First-principles data

rhombohedral ordered In$_{0.5}$Ga$_{0.5}$Se$_{0.5}$S$_{0.5}$ (#160)
functional: r2SCAN+rVV10
net spin moment: 0.00 μB/atom

rhombohedral Ge$_{2}$I$_{6}$Pb (#148)
functional: r2SCAN+rVV10
net spin moment: 0.00 μB/atom

Ga2GeSe (I-42d)
functional: vdW-DF-cx
net spin moment: 0.00 μB/atom

Ti2GaSi3 (Amm2)
functional: r²SCAN
net spin moment: 0.00 μB/atom

trigonal magnesium gallium vanadium oxide MgGa$_{8}$V$_{7}$O$_{24}$ (#164)
functional: r2SCAN+U
remark: the magnetic order is undecided
net spin moment: 0.33 μB/atom

tetragonal Sr-In compound Sr$_{5}$In$_{3}$ (#140)
functional: r²SCAN
remark: the magnetic order is undecided
net spin moment: 0.04 μB/atom

Sr2FeSbO6 (C2/m)
functional: r2SCAN+rVV10
net spin moment: 0.00 μB/atom

tetragonal cerium boride CeB$_{4}$ (#127)
functional: r²SCAN
net spin moment: 0.05 μB/atom

rhombohedral scandium tin phosphide Sc$_{2}$SnP (#166)
functional: r²SCAN
net spin moment: 0.00 μB/atom

trigonal V-Mn-Al compound V$_{2}$Mn$_{4}$Al$_{3}$ (#164)
functional: r²SCAN
net spin moment: 0.00 μB/atom

orthorhombic Hf-Bi compound HfBi$_{2}$ (#58)
functional: r²SCAN
net spin moment: 0.00 μB/atom

rhombohedral LiO$_{6}$SbTe (#146)
functional: r²SCAN
net spin moment: 0.00 μB/atom

cubic calcium niobium oxide CaNb$_{2}$O$_{6}$ (#200)
functional: r2SCAN+rVV10
net spin moment: 0.00 μB/atom

La3InTe6 (Cmc21)
functional: r²SCAN
net spin moment: 0.00 μB/atom

cubic Ti-Mo-Ir compound Ti$_{2}$MoIr (#225)
functional: r²SCAN
net spin moment: 0.00 μB/atom

PrRh2Ge2 (I4/mmm)
functional: r²SCAN
remark: 4f moments left out
net spin moment: 0.00 μB/atom

hexagonal Bi$_{2}$O$_{9}$Si$_{3}$ (#176)
functional: r2SCANh
net spin moment: 0.00 μB/atom

α-GeSe (Pnma)
functional: rev-vdW-DF2
net spin moment: 0.00 μB/atom

beta-HfMo2O8 (C2/c)
functional: HSE06
net spin moment: 0.00 μB/atom

cubic O$_{8}$W$_{2}$Zr (#198)
functional: HSE06
net spin moment: 0.00 μB/atom

orthorhombic BLi$_{3}$S$_{3}$ (#62)
functional: r²SCAN
net spin moment: 0.00 μB/atom

trigonal N$_{4}$O$_{2}$Zr$_{9}$ (#165)
functional: PBEsol
net spin moment: 0.00 μB/atom

Rb2Au12Sn7 (P-3)
functional: r²SCAN
net spin moment: 0.00 μB/atom

orthorhombic Ra$_{2}$S$_{4}$Si (#62)
functional: r²SCAN
net spin moment: 0.00 μB/atom